DFT results

Task: estimate the LAK on r2SCAN geometries result for a Zn atom (neighbours O at 1.88, 1.90 and 1.95 Å; nearest metal In at 3.02 Å; 4.5 Å from the defect) at an O vacancy holding one H (charge 0; as H on metal; the missing O was bonded to 3 In; nearest metals In at 2.0 Å, In at 2.3 Å, Zn at 2.8 Å, In at 2.8 Å and Zn at 3.2 Å) in a-InZnO (In:Zn = 1:1) (remark: not checked against measurements; a learned potential made the glass; it may ionize in a larger cell; the isotropic part lacks core polarization; this form is never the stable one in HSE06).
Answer: isotropic ⁶⁷Zn hyperfine coupling 27.8 MHz, principal ⁶⁷Zn hyperfine value (smallest in size) 20.1 MHz, principal ⁶⁷Zn hyperfine value (middle in size) 23.5 MHz and principal ⁶⁷Zn hyperfine value (largest in size) 39.7 MHz